DFT results

Q: What does r²SCAN+rVV10 give for Ag$_2$PtMoTe$_6$ (#143)?
A: The ΔE$_f$ is -0.21 eV/atom.

Q: What does r²SCAN+U give for NaFeGa$_4$O$_8$ (#8)?
A: The ΔE$_f$ is -2.07 eV/atom.

Q: What does r2SCAN meta-GGA give for D03 Fe$_3$Ga?
A: The ΔE$_f$ is -0.06 eV/atom.

Task: estimate the r²SCAN+rVV10 result for CoRhBi$_2$ (#164).
Answer: ΔE$_f$ 0.05 eV/atom